{"compound": "La4RhIrAu2", "space_group": "P2/m", "method": "r2SCAN", "optical dielectric constant (real part, 633 nm)": -7.7, "imaginary permittivity ε″ at 633 nm": 19}
{"compound": "Ag2AuTe3", "space_group": "Immm", "method": "r2SCAN", "optical dielectric constant (real part, 633 nm)": -6.1, "imaginary permittivity ε″ at 633 nm": 3.1}
{"compound": "Ga2Ca3", "space_group": "Immm, #71", "method": "r2SCAN", "optical dielectric constant (real part, 633 nm)": -5.1, "imaginary permittivity ε″ at 633 nm": 15}
{"compound": "InAuAgSc", "space_group": "F-43m, #216", "method": "r2SCAN", "optical dielectric constant (real part, 633 nm)": -6.9, "imaginary permittivity ε″ at 633 nm": 18}
{"compound": "Zr4PN2S", "space_group": "P-6m2, #187", "method": "r2SCAN", "optical dielectric constant (real part, 633 nm)": -2.3, "imaginary permittivity ε″ at 633 nm": 19}
{"compound": "Co2SmGe2", "space_group": "I4/mmm, #139", "method": "r2SCAN", "optical dielectric constant (real part, 633 nm)": 2.9, "imaginary permittivity ε″ at 633 nm": 13}
{"compound": "Ni4LaAs3", "space_group": "P4/mmm, #123", "method": "r2SCAN", "optical dielectric constant (real part, 633 nm)": -2.5, "imaginary permittivity ε″ at 633 nm": 14}
{"compound": "Mg5Ag3", "space_group": "I4/mcm", "method": "r2SCAN", "optical dielectric constant (real part, 633 nm)": -31, "imaginary permittivity ε″ at 633 nm": 18}
{"compound": "Zn3CoNb2", "space_group": "P6_3/mmc, #194", "method": "r2SCAN", "optical dielectric constant (real part, 633 nm)": 0.98, "imaginary permittivity ε″ at 633 nm": 23}
{"compound": "Ta3WRu2", "space_group": "Imma", "method": "r2SCAN", "optical dielectric constant (real part, 633 nm)": 7.8, "imaginary permittivity ε″ at 633 nm": 33}
{"compound": "ReTm2B6", "space_group": "Pbam, #55", "method": "r2SCAN", "optical dielectric constant (real part, 633 nm)": 10, "imaginary permittivity ε″ at 633 nm": 13}
{"compound": "BaYPd2In4", "space_group": "Amm2", "method": "r2SCAN", "optical dielectric constant (real part, 633 nm)": 2.0, "imaginary permittivity ε″ at 633 nm": 23}
{"compound": "RuCrVTa", "space_group": "P4mm, #99", "method": "r2SCAN", "optical dielectric constant (real part, 633 nm)": 2.5, "imaginary permittivity ε″ at 633 nm": 32}
{"compound": "ordered Y3SiTe0.5S1.5", "space_group": "C2/m, #12", "method": "r2SCAN", "optical dielectric constant (real part, 633 nm)": 3.4, "imaginary permittivity ε″ at 633 nm": 8.7}
{"compound": "Co3ZrB2", "space_group": "P6/mmm, #191", "method": "r2SCAN", "optical dielectric constant (real part, 633 nm)": -5.5, "imaginary permittivity ε″ at 633 nm": 25}
{"compound": "SnYb2", "space_group": "P6_3/mmc, #194", "method": "r2SCAN", "optical dielectric constant (real part, 633 nm)": 9.0, "imaginary permittivity ε″ at 633 nm": 19}
{"compound": "BiTaTi", "space_group": "P4/nmm, #129", "method": "r2SCAN+rVV10", "optical dielectric constant (real part, 633 nm)": 0.71, "imaginary permittivity ε″ at 633 nm": 12}
{"compound": "Sr3Mg2Al9", "space_group": "Immm", "method": "r2SCAN", "optical dielectric constant (real part, 633 nm)": -1.2, "imaginary permittivity ε″ at 633 nm": 30}
{"compound": "RhYCaGe2", "space_group": "C2/m, #12", "method": "r2SCAN", "optical dielectric constant (real part, 633 nm)": 5.3, "imaginary permittivity ε″ at 633 nm": 17}
{"compound": "Zn3Pt2RhZr3", "space_group": "P-62m, #189", "method": "r2SCAN", "optical dielectric constant (real part, 633 nm)": 7.9, "imaginary permittivity ε″ at 633 nm": 21}
{"compound": "C15 NaPt2", "space_group": "Fd-3m", "method": "r2SCAN", "optical dielectric constant (real part, 633 nm)": -21, "imaginary permittivity ε″ at 633 nm": 27}
{"compound": "AgZn6Ga8", "space_group": "R-3", "method": "r2SCAN", "optical dielectric constant (real part, 633 nm)": -35, "imaginary permittivity ε″ at 633 nm": 36}
{"compound": "Sn2Au15Sr2", "space_group": "R-3m, #166", "method": "r2SCAN", "optical dielectric constant (real part, 633 nm)": -9.4, "imaginary permittivity ε″ at 633 nm": 13}
{"compound": "Ga3ZnLa4", "space_group": "I4/mmm, #139", "method": "r2SCAN", "optical dielectric constant (real part, 633 nm)": -1.7, "imaginary permittivity ε″ at 633 nm": 23}